DFT results

bixbyite-structure In₂O₃(111) fluorinated to 3.4 F per nm², ligand transfer F* + SiHCl(CH3)2 → H* + SiFCl(CH3)2, which hands H to a top In atom (originally bonded to 3 O and 3 F), 1.78 nm² cell | r2SCAN+rVV10 | length of the new H-In bond in the product 1.97 Å